At the r2SCAN level, Al13ZnNaTe20 (P1, triclinic) shows a modulus of rigidity of 15 GPa and a Young's modulus of elasticity of 37 GPa.

According to r2SCAN, RbSc3Ta2Te2O16 (P2/c) has an enthalpy of formation of -2.60 eV atom⁻¹.

According to r2SCAN, HfTi4C4As (P-6m2) has a ρ of 6.92 g/cm3, a formation energy ΔE_cp relative to the most competing phases of 54 meV/atom, a cohesive energy of the solid of 6.81 eV atom⁻¹ and a density of states at the Fermi level of 0.34 per eV per atom.

According to r2SCAN, the (100) surface plane of Ti3Y2O7S2 (Cmc2_1, orthorhombic) has a surface energy γ of 0.33 J m⁻².

At the r2SCAN level, V5NbTl2O16 (P2_1/m, monoclinic) (remark: with most of the surface rearranged) shows an elongation ratio of the Wulff shape of 1.03.

According to r2SCAN, SnIr2Zr2Te (P-4m2, tetragonal) has a ρ of 10.59 g/cm3, a formation energy ΔE_cp relative to the most competing phases of -96 meV/atom and a cohesive energy of the solid of 6.17 eV atom⁻¹.

At the r²SCAN+rVV10 level, AgIn5Se8 (F-43m) shows a modulus of rigidity of 15 GPa and a Young's modulus of elasticity of 43 GPa.

According to r²SCAN+rVV10, the (010) surface plane of Ir2RuPdTe8 (P-1, triclinic) has a surface energy γ of 0.70 J m⁻².

At the r2SCAN level, the (20-21) surface plane of Re2Mo3W3Zr4 (P-6m2, hexagonal) shows a surface energy γ of 2.97 J m⁻².

At the r2SCAN level, V_Pt^× in ZnPt5Mg6 (P2/m, monoclinic) (Pt-rich) shows a formation energy E_f of 1.95 eV.

According to r2SCAN, the (102) surface of TiW7 (P4/mmm) has a surface energy γ of 3.67 J m⁻².

According to r²SCAN+rVV10, the (001) surface plane of Ba3GeP8F48 (C2, monoclinic) has a surface energy γ of 0.19 J m⁻².

At the r2SCAN level, gallium vanadate (P3_121, trigonal) shows a modulus of rigidity of 15 GPa and a Young's modulus of elasticity of 34 GPa.

At the r2SCAN level, perovskite TiSmO3 shows a modulus of rigidity of 78 GPa and a Young's modulus of elasticity of 207 GPa.

At the r2SCAN level, RuOsSi4 (Cm) shows a magnetic moment of 0.00 μB/atom.

According to r2SCAN, the (100) surface of AcTaO4 (P21/c) has a surface energy γ of 0.73 J m⁻².

According to r2SCAN, the (213) surface of Ni2CuSi (I4/mmm) (no spin) has a surface energy γ of 1.89 J m⁻².

At the r²SCAN+rVV10 level, ZnCdTh2As2N2 (R3m, rhombohedral) shows a bulk modulus B of 98 GPa.

According to r2SCAN, the (01-11) surface of BaSr2As2 (P-3m1) (remark: on (01−11), N next to Sr, H to As) has an E_FS(NH3 dissociation, adjacent fragments, r²SCAN) of -0.23 eV.

At the r²SCAN+rVV10 level, Al6In6SbAs11 (P222_1, orthorhombic) shows a formation energy ΔE_cp relative to the most competing phases of 19 meV/atom.

At the r2SCAN level, Ta2La2O7Cl2 (C2/m, monoclinic) shows a ρ of 6.43 g/cm3, a formation energy ΔE_cp relative to the most competing phases of 53 meV/atom and a cohesive energy of the solid of 6.82 eV atom⁻¹.

At the r2SCAN level, ScTaC2 (R-3m) shows a theoretical energy band gap of 0.00 eV.

According to r2SCAN, Ti4Pt4Ge3Sb (P-43m) (remark: the magnetic order is undecided) has a largest atomic magnetic moment of 0.30 Bohr magnetons, a μ_0M_s of 0.05 T, a spin polarization ratio at the Fermi energy (absolute value) of 94 % and an energy advantage of parallel spin alignment over the best alternative arrangement of 3 meV per magnetic atom.

According to r²SCAN+rVV10, CdSmSrPSe2 (Pnma, orthorhombic) (no spin) has a volume of 26.1 Å³ per atom.